Simulation summary

RuOCl2⁺ + Cl + 2e⁻ channel in electron ionization of gaseous RuOCl3
functional: PBE0-D3(BJ)//ωB97X-D3(BJ)
remark: not checked against measurements
thermochemical threshold Eth(0 K): 12.15 eV

gaseous BH3(NCMe), name: (acetonitrile)trihydridoboron
functional: ωB97M-V//ωB97X-D3(BJ)
H 1s AO contribution to the ionized MO (vertical ionization): 49 %
B 2p AO contribution to the ionized MO (vertical ionization): 35 %
C 2p AO contribution to the ionized MO (vertical ionization): 9 %
proportion of the orbital vacated on vertical ionisation lying outside the occupied shells of the free atoms: 5 %
rms radius of the hole orbital for vertical ionization: 1.6 angstrom

clean W(110) surface, reaction Mo(cht)(CO)3 → Mo(cht)(CO)2* + CO* (Mo(cht)(CO)3 = tricarbonyl(cycloheptatriene)molybdenum) at a full inhibitor layer of acetylacetone (enol) (bound by Hacac → C5H7O2* + ½ H2; 2.7 per nm²), slab cell with a surface area of 1.48 nm²
functional: rev-vdW-DF2//r2SCAN+rVV10
remark: not checked against measurements; from a constrained structure, not a true saddle; other bonds change too; the top may be a constrained point on the way into the layer
saddle-point energy relative to the isolated reactants: 1.68 eV
change in transition-state energy due to the inhibitor (inhibited − uninhibited, most favorable site on each): 6.90 eV

C at the Σ5 (210)[001] symmetric tilt grain boundary in fcc Cu, interstitial segregant, 1.17 atoms/nm² of boundary
functional: r2SCAN + Landauer transport
remark: this method missed its lab check on pure metals' clean boundaries
ΔγGB (specific resistance change from the clean GB): 0.081 fΩ m²
area-normalized resistance: 0.223 fΩ m²
R̄: 20.6 %
Landauer conductance divided by cross-sectional area: 0.9198 ×10¹⁵ S/m²

bare α-Al2O3(0001), band of the torsion of CH3 bonded to Si (2 modes per cell) at the reacting site after the step SiMe3(NMe2) → SiMe3* + NMe2*, 1.4 nm² cell
functional: DFT-PBEsol
remark: not checked against measurements; the product may have lower forms; rough, from few k-points
IR intensity per cell summed over both in-plane directions: 3.2 km/mol

(001) silicon with a SiO2 overlayer, Si dangling bond (backed by three Si, a centre of the Pb family) near the interface, 0.9 Å into the Si from interface 1, total charge +1, reaction: Si-H + H on an anion → bare Si + H2
functional: DFT (r2SCAN)
remark: one path at one site in one model; the H2 is bound to the site; may include a change elsewhere in the stack; the same calculation in HSE06 missed its lab check
reverse barrier: 0.40 eV

amorphous InGaZnO4 (cooled at 3 K/ps), In atom (with a share of the trapped electrons; neighbours O at 2.12, 2.19, 2.20, 2.28 and 2.28 Å; nearest metal In at 2.96 Å; 2.07 Å from the defect) at an O vacancy holding one H (charge -1; as H on metal; the missing O was bonded to 3 In; nearest metals In at 1.6 Å, In at 2.1 Å, In at 2.2 Å, Ga at 2.9 Å and Ga at 3.5 Å)
functional: HSE06 on r2SCAN geometries
remark: such values missed their lab check, which had only other elements; a learned potential made the glass; metals trap two of the electrons, and in HSE06 such forms are almost never as stable as charge +1
¹¹⁵In C_Q: 140 MHz
electric field gradient asymmetry parameter: 0.38

wurtzite-type ZnO with lithium substituted on 25% and boron on 25% of the cation sites, no applied stress, one SQS realization with cell contents Zn24Li12B12O48
functional: r2SCAN+rVV10
remark: not checked against measurements
longitudinal acoustic velocity along c (open circuit): 5.41 km s⁻¹

monoclinic HfO2 (P2_1/c), N_i defect, M_tot = 0 μ_B at q = +1, M_tot = 1 μ_B at q = 0, metastable state at q = 0
functional: HISS
remark: depends on the cell's size; the host also self-traps holes; such values missed their lab check
photoluminescence linewidth at 0 K for recombination of a valence-band hole with the defect in charge state 0: 0.56 eV

the gas-phase reaction As(SMe)3 → As(SMe)2 + SMe
functional: PBE0-D3(BJ)
initial-state As-S bond length for the ligand that is lost: 2.248 angstrom
total Mayer-Wiberg bond order to the leaving ligand: 0.95
relaxed force constant of the bond that breaks: 171 N/m
Bader fragment charge of the leaving ligand before dissociation: -0.30 e
vertical electronic dissociation energy (unrelaxed fragments): 252 kJ mol⁻¹

Ru(cymene) adsorbed on Ru(10-15), cymene: p-cymene
functional: optB88-vdW//rev-vdW-DF2
remark: the same calculation in rev-vdW-DF2 missed its lab check
formation energy relative to Ru(s), CH4(g) and H2(g): 5.98 eV

beta-Si3N4 (P63/m), Rh on Si's site, net spin 0 μB at charge +1 and 1 μB at charge 0
functional: HISS + one-dimensional multiphonon theory with HSE06 coupling
remark: depends on where the coupling is taken; such values missed their lab check badly, and real capture can be far faster
hole capture cross section by direct multiphonon emission at room temperature for the defect in charge state 0: 2e-16 cm²

cleavage of the GeCl2(OCH2CF3)–Cl bond in gas-phase GeCl3(OCH2CF3)
functional: PBE0-D3(BJ)//ωB97X-D3(BJ)
remark: not checked against measurements
BDE(0 K): 3.74 eV

gas-phase ion-pair formation e⁻ + MoCpBr2 → MoBr2⁻ + Cp⁺ + e⁻
functional: r2SCAN-D4//ωB97X-D3(BJ)
remark: not checked against measurements
thermochemical threshold Eth(0 K): 9.37 eV

interstitial H at the (112)[1-10] symmetric tilt grain boundary in C11b MoSi2, areal solute density 2.44 atoms/nm²
functional: LAK + Landauer transport
remark: the same calculation in r2SCAN missed its lab check on pure metals' clean boundaries; may not be converged; sensitive to the cell, as the crystal has few channels
ΔγGB (specific resistance change from the clean GB): -2.7 fΩ m²
area-normalized resistance: 13.6 fΩ m²
R̄: 61.3 %
Landauer conductance divided by cross-sectional area: 0.04494 ×10¹⁵ S/m²

a-InGaZnO (In:Ga:Zn = 3:2:1), In atom (neighbours O at 2.12, 2.14, 2.16, 2.16 and 2.43 Å; nearest metal Ga at 3.06 Å; 2.77 Å from the defect) at an O vacancy holding one H (charge 0; as H on metal; the missing O was bonded to 1 In, 1 Ga and 1 Zn; nearest metals Ga at 1.9 Å, In at 2.0 Å, Zn at 2.3 Å, In at 2.8 Å and Ga at 3.0 Å)
functional: LAK on r2SCAN geometries
remark: a learned potential made the glass; it may ionize in a larger cell; this form is never the stable one in HSE06
s contribution to the local spin moment in the PAW sphere: 0.027 electrons
l = 1 projected spin population in the atom's PAW augmentation sphere: 0.019 electrons
l = 2 spin population in the atom's PAW augmentation sphere: 0.008 electrons